DFT results

Formula, Symmetry, Functional, Result
CsRbPd2O4, No. 38, DFT (r2SCAN), number of 5p electrons per cesium atom in filled states 5.9; normalized first moment of the occupied Cs 5p projected density of states about EF -7.68 eV; number of 4p electrons per rubidium atom in filled states 6.0; normalized first moment of the occupied Rb 4p projected density of states about EF -10.44 eV; number of 4d electrons per palladium atom in filled states 8.2; normalized first moment of the occupied Pd 4d projected density of states about EF -2.86 eV
La2PdZn, No. 11, DFT (r2SCAN), number of 5d electrons per lanthanum atom in filled states 2.3; normalized first moment of the occupied La 5d projected density of states about EF -1.65 eV; number of 4f electrons per lanthanum atom in filled states 0.1; normalized first moment of the occupied La 4f projected density of states about EF -1.61 eV; number of 4d electrons per palladium atom in filled states 9.2; normalized first moment of the occupied Pd 4d projected density of states about EF -3.35 eV
AlNpO3, No. 167, r2SCAN+U, number of 2p electrons per oxygen atom in filled states 5.0; normalized first moment of the occupied O 2p projected density of states about the VBM -4.60 eV
Mg2Mn3O7, P-1, r2SCAN+U, number of 3d electrons per manganese atom in filled states 4.9; normalized first moment of the occupied Mn 3d projected density of states about the VBM -4.34 eV; number of 2p electrons per oxygen atom in filled states 5.2; normalized first moment of the occupied O 2p projected density of states about the VBM -3.96 eV
Gd5Pt2In4, No. 55, DFT (r2SCAN), number of 5s electrons per indium atom in filled states 1.2; normalized first moment of the occupied In 5s projected density of states about EF -5.64 eV; number of 5p electrons per indium atom in filled states 2.2; normalized first moment of the occupied In 5p projected density of states about EF -2.06 eV
CuSnSeF, No. 129, DFT (r2SCAN), number of 4p electrons per selenium atom in filled states 4.8; normalized first moment of the occupied Se 4p projected density of states about the VBM -3.75 eV; number of 2p electrons per fluorine atom in filled states 5.6; normalized first moment of the occupied F 2p projected density of states about the VBM -6.43 eV
LaCoNiGe2, No. 119, DFT (r2SCAN), number of 5d electrons per lanthanum atom in filled states 2.3; normalized first moment of the occupied La 5d projected density of states about EF -2.66 eV; number of 4f electrons per lanthanum atom in filled states 0.2; normalized first moment of the occupied La 4f projected density of states about EF -1.91 eV; number of 3d electrons per cobalt atom in filled states 7.8; normalized first moment of the occupied Co 3d projected density of states about EF -2.13 eV
V2Te, No. 129, r2SCAN+rVV10, number of 3d electrons per vanadium atom in filled states 4.0; normalized first moment of the occupied V 3d projected density of states about EF -1.67 eV; number of 5s electrons per tellurium atom in filled states 1.8; normalized first moment of the occupied Te 5s projected density of states about EF -12.13 eV; number of 5p electrons per tellurium atom in filled states 4.2; normalized first moment of the occupied Te 5p projected density of states about EF -4.13 eV
W2P3, No. 12, DFT (r2SCAN), number of 5d electrons per tungsten atom in filled states 5.2; normalized first moment of the occupied W 5d projected density of states about EF -3.35 eV; number of 3p electrons per phosphorus atom in filled states 3.4; normalized first moment of the occupied P 3p projected density of states about EF -4.21 eV
Cs3Nb2S11, No. 14, r2SCAN+rVV10, number of 5p electrons per cesium atom in filled states 6.0; normalized first moment of the occupied Cs 5p projected density of states about the VBM -8.01 eV; number of 4d electrons per niobium atom in filled states 3.9; number of 3p electrons per sulfur atom in filled states 4.4; normalized first moment of the occupied S 3p projected density of states about the VBM -2.98 eV
SrPtSn, No. 189, DFT (r2SCAN), number of 5d electrons per platinum atom in filled states 9.3; normalized first moment of the occupied Pt 5d projected density of states about EF -3.10 eV; number of 5s electrons per tin atom in filled states 1.6; normalized first moment of the occupied Sn 5s projected density of states about EF -7.38 eV; number of 5p electrons per tin atom in filled states 3.0; normalized first moment of the occupied Sn 5p projected density of states about EF -2.79 eV
Y4GeSiS2, No. 119, DFT (r2SCAN), number of 4d electrons per yttrium atom in filled states 2.0; number of 4s electrons per germanium atom in filled states 1.4; normalized first moment of the occupied Ge 4s projected density of states about EF -7.91 eV; number of 4p electrons per germanium atom in filled states 3.2; normalized first moment of the occupied Ge 4p projected density of states about EF -1.40 eV; number of 3p electrons per silicon atom in filled states 3.2